Task: estimate the DFT-r2SCAN result for La2MgNi3As4 [No. 115].
Answer: plasma frequency 2.69 eV, rms electron group velocity at E_F 3.62 ×10⁵ m/s, ρλ 27.7 ×10⁻¹⁶ Ω m², ω_p,min 2.21 eV, largest principal plasma frequency 2.90 eV and resistivity × MFP along the best axis 24.5 ×10⁻¹⁶ Ω m²

Q: What does DFT-r2SCAN give for Mg2AuZn [No. 123]?
A: The plasma frequency is 8.20 eV, the rms electron group velocity at E_F is 12.6 ×10⁵ m/s, the ρλ is 9.67 ×10⁻¹⁶ Ω m², the ω_p,min is 8.18 eV, the largest principal plasma frequency is 8.25 eV and the resistivity × MFP along the best axis is 9.53 ×10⁻¹⁶ Ω m².

Q: What does DFT-r2SCAN give for Tl3ScCr2Se6 [No. 12]?
A: The plasma frequency is 0.56 eV, the rms electron group velocity at E_F is 2.75 ×10⁵ m/s, the ρλ is 477 ×10⁻¹⁶ Ω m², the ω_p,min is 0.38 eV, the largest principal plasma frequency is 0.71 eV and the resistivity × MFP along the best axis is 308 ×10⁻¹⁶ Ω m².

Q: What does DFT-r2SCAN give for ScMg2Zr [No. 99]?
A: The plasma frequency is 3.32 eV, the rms electron group velocity at E_F is 5.07 ×10⁵ m/s, the ρλ is 24.4 ×10⁻¹⁶ Ω m², the ω_p,min is 1.95 eV, the largest principal plasma frequency is 3.82 eV and the resistivity × MFP along the best axis is 18.6 ×10⁻¹⁶ Ω m².

Q: What does DFT-r2SCAN give for Hf2NiCu3 [No. 99]?
A: The plasma frequency is 3.55 eV, the rms electron group velocity at E_F is 4.78 ×10⁵ m/s, the ρλ is 20.0 ×10⁻¹⁶ Ω m², the ω_p,min is 2.03 eV, the largest principal plasma frequency is 4.10 eV and the resistivity × MFP along the best axis is 14.9 ×10⁻¹⁶ Ω m².

Q: What does DFT-r2SCAN give for SrPd7Sb2P2 [No. 12]?
A: The plasma frequency is 4.30 eV, the rms electron group velocity at E_F is 5.57 ×10⁵ m/s, the ρλ is 15.3 ×10⁻¹⁶ Ω m², the ω_p,min is 3.24 eV, the largest principal plasma frequency is 4.74 eV and the resistivity × MFP along the best axis is 12.5 ×10⁻¹⁶ Ω m².

Q: What does DFT-r2SCAN give for NiCu4Au3 [I4/mmm]?
A: The plasma frequency is 6.36 eV, the rms electron group velocity at E_F is 8.42 ×10⁵ m/s, the ρλ is 10.4 ×10⁻¹⁶ Ω m², the ω_p,min is 6.21 eV, the largest principal plasma frequency is 6.66 eV and the resistivity × MFP along the best axis is 9.66 ×10⁻¹⁶ Ω m².

Task: estimate the DFT-r2SCAN result for Y2Sc2C [P-3m1].
Answer: plasma frequency 1.17 eV, rms electron group velocity at E_F 1.47 ×10⁵ m/s, ρλ 64.2 ×10⁻¹⁶ Ω m², ω_p,min 0.48 eV, largest principal plasma frequency 1.40 eV and resistivity × MFP along the best axis 49.0 ×10⁻¹⁶ Ω m²

Task: estimate the DFT-r2SCAN result for Mo3MnB4 [No. 6].
Answer: plasma frequency 2.60 eV, rms electron group velocity at E_F 2.72 ×10⁵ m/s, ρλ 21.2 ×10⁻¹⁶ Ω m², ω_p,min 2.34 eV, largest principal plasma frequency 2.87 eV and resistivity × MFP along the best axis 17.7 ×10⁻¹⁶ Ω m²

Task: estimate the DFT-r2SCAN result for HoFe6Ga6 [No. 71].
Answer: plasma frequency 3.09 eV, rms electron group velocity at E_F 3.69 ×10⁵ m/s, ρλ 22.7 ×10⁻¹⁶ Ω m², ω_p,min 2.51 eV, largest principal plasma frequency 3.91 eV and resistivity × MFP along the best axis 17.0 ×10⁻¹⁶ Ω m²

Task: estimate the DFT-r2SCAN result for Ag4Zn8Al [No. 25].
Answer: plasma frequency 6.61 eV, rms electron group velocity at E_F 10.7 ×10⁵ m/s, ρλ 12.6 ×10⁻¹⁶ Ω m², ω_p,min 5.54 eV, largest principal plasma frequency 7.52 eV and resistivity × MFP along the best axis 10.3 ×10⁻¹⁶ Ω m²

Q: What does DFT-r2SCAN give for Sc4PbC2S [P-6m2]?
A: The plasma frequency is 3.75 eV, the rms electron group velocity at E_F is 6.96 ×10⁵ m/s, the ρλ is 27.6 ×10⁻¹⁶ Ω m², the ω_p,min is 0.27 eV, the largest principal plasma frequency is 4.59 eV and the resistivity × MFP along the best axis is 18.5 ×10⁻¹⁶ Ω m².

Task: estimate the DFT-r2SCAN result for BaMg5In2 [No. 71].
Answer: plasma frequency 4.18 eV, rms electron group velocity at E_F 7.09 ×10⁵ m/s, ρλ 20.8 ×10⁻¹⁶ Ω m², ω_p,min 4.04 eV, largest principal plasma frequency 4.26 eV and resistivity × MFP along the best axis 19.9 ×10⁻¹⁶ Ω m²

Q: What does DFT-r2SCAN give for YZr2Fe [No. 71]?
A: The plasma frequency is 3.20 eV, the rms electron group velocity at E_F is 3.40 ×10⁵ m/s, the ρλ is 17.7 ×10⁻¹⁶ Ω m², the ω_p,min is 2.41 eV, the largest principal plasma frequency is 4.07 eV and the resistivity × MFP along the best axis is 12.0 ×10⁻¹⁶ Ω m².

Q: What does DFT-r2SCAN give for Ba6Zn5In [Cmmm]?
A: The plasma frequency is 3.54 eV, the rms electron group velocity at E_F is 5.16 ×10⁵ m/s, the ρλ is 21.3 ×10⁻¹⁶ Ω m², the ω_p,min is 3.13 eV, the largest principal plasma frequency is 3.81 eV and the resistivity × MFP along the best axis is 18.5 ×10⁻¹⁶ Ω m².

Q: What does DFT-r2SCAN give for Sr4YTi3O12 [No. 229]?
A: The plasma frequency is 1.47 eV, the rms electron group velocity at E_F is 1.95 ×10⁵ m/s, the ρλ is 45.6 ×10⁻¹⁶ Ω m² and the transport spin polarization P_t is -99 %.